DFT results

clean Cu(110), recoil ejection of Cu from the surface, kick 25° from the outward normal at a random open azimuth to the Cu atom, which has 7 Cu-Cu bonds to the surface and is outermost, 0.72 nm² cell at 0 K / PBEsol on r2SCAN geometries (remark: the same calculation in r2SCAN missed its lab check on differences between elements' cohesive energies) / energy to remove a neutral Cu atom to infinity without relaxation 4.43 eV
bare wurtzite ZnO(10-10), recoil ejection of O from the surface, 1.34 nm² slab at 0 K, outermost O with 3 bonds to substrate Zn, launched at 7.07 eV along the outward normal, single run / r2SCAN molecular dynamics / magnetic moment from the spin density inside the O's atomic spheres at a simulation time of 82.11 fs 1.51 Bohr magnetons